DFT results

Crystal & Space group & System & Theory & Remark & Heat of formation [eV atom⁻¹] \\
\hline
ScBiFe2O6 & R3 & spins ferromagnetic & DFT-PBEsol & - & -1.76 \\
Ge2 La1 Ni2 & I4/mmm, #139 & - & DFT (LDA) & doubtful: it includes the strain energy of another functional's geometry & -0.71 \\